{"formula": "Ru3Co2Ni2", "sg": "Cm", "xc": "BEEF-vdW", "density of electronic states g(E) within roughly 0.2 eV on either side of the Fermi level [states/eV per atom]": 1.347, "spin polarisation in the vicinity of the Fermi level [%]": -13.05, "maximum spin magnetic moment on a single atom [μB]": 1.093}
{"formula": "Hg1 S2 Zn1", "sg": "P-4m2, no. 115", "case": "phosphorus-for-sulfur substitution (PS), 1-in-16 replacement", "xc": "PET-MAD-S 1.6 (machine-learned potential)", "substitution energy [eV]": 1.54}
{"formula": "Mo13 W3", "sg": "Amm2, no. 38", "case": "neutral molybdenum on the tungsten site (MoW) (next to 7 Mo and 1 W), cell size N_atoms = 32", "xc": "r²SCAN+SOC", "density of electronic states g(E) within roughly 0.4 eV on either side of the Fermi level [states/eV per atom]": 0.590}
{"formula": "C1 Cr2 Hf4 N5", "sg": "P-3m1, no. 164", "case": "neutral native carbon interstitial (C_i), cell size N_atoms = 48", "xc": "r²SCAN", "remark": "doubtful", "density of electronic states g(E) within roughly 0.4 eV on either side of the Fermi level [states/eV per atom]": 0.253, "spin polarisation in the vicinity of the Fermi level [%]": -26.44, "net spin magnetic moment per cell [μB]": 14.11, "maximum spin magnetic moment on a single atom [μB]": 2.557}
{"formula": "MnPd2O6", "sg": "P-31m", "case": "sheet, 1 layer", "xc": "r²SCAN", "ionization potential [eV]": 8.14}
{"formula": "Al3 W1", "sg": "Pmm2, no. 25", "case": "manganese-for-tungsten substitution (MnW), 1-in-8 replacement", "xc": "AM05", "remark": "doubtful: it includes the strain energy of another functional's geometry", "substitution energy [eV]": 0.00}
{"formula": "Co2 Cu1 Ti3", "sg": "P-3m1, no. 164", "xc": "r²SCAN", "volume [Å^3/atom]": 13.7}
{"formula": "Nb2 Pd1 S1 Se5", "sg": "Cm, no. 8", "xc": "PET-MAD-S 1.6 (machine-learned potential)", "remark": "doubtful: it includes the strain energy of another functional's geometry", "formation energy [eV/atom]": -0.84}
{"formula": "Mg2Si", "sg": "Pnma", "case": "(010) surface, 6.3 Å film", "xc": "LDA", "work function Φ [eV]": 4.45}
{"formula": "K2HgGeI6", "sg": "R3", "case": "Au substituting for Hg, 1 in 4", "xc": "HSE", "calculated HOMO-LUMO gap [eV]": 0.000}
{"formula": "AuCu5Sn5Bi", "sg": "P1", "xc": "r²SCAN+SOC", "density of electronic states g(E) within roughly 0.4 eV on either side of the Fermi level [states/eV per atom]": 0.361}
{"formula": "Cu1 La4 Zn1", "sg": "P4/mmm, no. 123", "case": "(110) surface plane, 10.5 Å thick", "xc": "HSE", "remark": "doubtful: it includes the strain energy of another functional's geometry", "E_surf [J/m²]": 0.77}